DFT results

formula; symmetry; system; theory; remark; result
stranskiite (CuZn₂(AsO₄)₂); -; (001) slab, O-terminated, with O and Zn beneath; r²SCAN; -; m_loc of the uppermost Cu sites 0.68 μB
tetragonal Sc₃Ag₄; #139; (110) slab, Sc₃Ag₄-terminated, with Sc₃Ag₄ beneath; r²SCAN; -; m_loc of the uppermost Sc sites 0.13 μB
orthorhombic Na₂TiCl₄; #55; (010) slab, Cl-terminated, with Na beneath; r²SCAN+U; -; m_loc of the uppermost Ti sites 1.57 μB
SrMgCoF6; P-31c; (10-10) surface, ending in Co (out of MgCo) over half a plane of F, half a plane of F, Mg (out of MgCo) and Sr2F4; r²SCAN+U; -; m_loc of the uppermost Co sites 2.50 μB
rhombohedral TiVO₃; #148; (011̄2) slab, O-terminated, with O and TiV beneath; r²SCAN+U; -; m_loc of the uppermost V sites 2.02 μB
tetragonal CaCuSi₄O₁₀ (calcium copper tetrasilicate); #130; (001) slab, terminated by a half-occupied layer of Ca, with CuO₄ beneath; r²SCAN; -; m_loc of the uppermost Cu sites 0.70 μB
inverse Heusler Fe₂NiGa; -; (110) slab, Fe₂NiGa-terminated, with Fe₂NiGa beneath; r²SCAN; -; "m_loc of the uppermost Fe sites 2.94 μB; m_loc of the uppermost Ni sites 0.48 μB"
monoclinic V₂P₅O₁₆; #13; (011) slab, O-terminated, with O (out of PO), O, P (out of PO) and PO beneath; r²SCAN; -; m_loc of the uppermost V sites 1.23 μB
orthorhombic CeNiAl₄; #63; (100) slab, CeNiAl₄-terminated, with CeNiAl₄ beneath; r²SCAN; -; m_loc of the uppermost Ce sites 1.04 μB
monoclinic Ba₂Ag(PO₄)₂; #12; (201̄) slab, Ba-terminated, with O beneath; r²SCAN; -; m_loc of the uppermost Ag sites 0.46 μB
tetragonal FeV₂O₄; #88; (101) slab, terminated by a half-occupied layer of V, with Fe beneath; r²SCAN+U; -; "m_loc of the uppermost V sites 1.99 μB; m_loc of the uppermost Fe sites 3.21 μB"
GdLuO3; Pnma; (110) surface, ending in Gd (out of GdO) over O, O (out of GdO), O, 2 Lu, O, GdO, O, O, GdO and O; r²SCAN; -; m_loc of the uppermost Gd sites 6.76 μB
monoclinic Cr(SO₄)F; #15; (111̄) slab, O-terminated, with S, O and 2 O beneath; r²SCAN+U; -; m_loc of the uppermost Cr sites 2.38 μB
orthorhombic YMnAlO₅; #55; (100) slab, terminated by 2 O, with Y beneath; r²SCAN+U; -; m_loc of the uppermost Mn sites 2.51 μB
Ba7Nb(BO3)6; R-3; (3-2-12) surface, ending in O over 2 O; r²SCAN; -; m_loc of the uppermost Nb sites 0.00 μB
NiAs-type NiTe; P63/mmc; (0001) surface, ending in half a plane of Te over Ni; r²SCAN; -; m_loc of the uppermost Ni sites 0.11 μB
FeB-type manganese monoboride; -; (001) slab, MnB-terminated, with MnB beneath; r²SCAN; -; m_loc of the uppermost Mn sites 2.85 μB
perovskite SrOsO₃; #62; (100) slab, terminated by 2 O, with Sr beneath; r²SCAN; -; m_loc of the uppermost Os sites 0.50 μB
Y6Co2Ga; Immm; (100) surface, ending in Y over Y and Y2Co2Ga; r²SCAN; -; m_loc of the uppermost Co sites 0.97 μB
orthorhombic Nd₂US₅; #62; (110) slab, S-terminated, with 2 S beneath; r²SCAN; 4f moments left out; m_loc of the uppermost U sites 1.90 μB
tetragonal Ag₄CuF₅; #87; (310) slab, F-terminated, with F and Ag beneath; r²SCAN; -; m_loc of the uppermost Cu sites 0.72 μB
CaY3In2; Pmma; (211) surface, ending in YIn over CaY; r²SCAN; -; m_loc of the uppermost Y sites 0.21 μB
C15 LuFe₂; -; (100) slab, terminated by a half-occupied layer of Fe, with Lu beneath; r²SCAN; -; "m_loc of the uppermost Fe sites 2.85 μB; m_loc of the uppermost Lu sites 0.31 μB"
tetragonal CaMnBi₂; #129; (100) slab, CaMnBi₂-terminated, with CaMnBi₂ beneath; r²SCAN+rVV10; -; m_loc of the uppermost Mn sites 4.21 μB
orthorhombic MnCo₃Ga₂; #65; (110) slab, terminated by a half-occupied layer of Co, with Ga, Co and Mn beneath; r²SCAN; -; m_loc of the uppermost Co sites 2.07 μB
trigonal Cr₂Te₃ (dichromium tritelluride); #163; (0001) slab, terminated by a half-occupied layer of Cr, with 3 Te beneath; r²SCAN; -; m_loc of the uppermost Cr sites 3.75 μB
monoclinic CrNbO₄ (chromium orthoniobate); #12; (010) slab, CrNbO₄-terminated, with CrNbO₄ beneath; r²SCAN+U; -; m_loc of the uppermost Cr sites 2.37 μB
trigonal SrZnPdF₆; #149; (112̄0) slab, F-terminated, with F and F beneath; r²SCAN; -; m_loc of the uppermost Pd sites 0.00 μB
tetragonal SnMoO₄; #109; (110) slab, terminated by a half-occupied layer of O, with a half-occupied layer of O and SnMo beneath; r²SCAN; -; m_loc of the uppermost Mo sites 0.01 μB
Na2RuO3; C2/c; (111) surface, ending in O over O and Na3Ru; r²SCAN; -; m_loc of the uppermost Ru sites 1.04 μB
tetragonal Mg₄VO₅; #87; (310) slab, Mg₄VO₅-terminated, with Mg₄VO₅ beneath; r²SCAN+U; -; m_loc of the uppermost V sites 2.23 μB
orthorhombic YSc₅In₆; #71; (123) slab, YSc₅In₆-terminated, with YSc₅In₆ beneath; r²SCAN; -; m_loc of the uppermost Sc sites 0.39 μB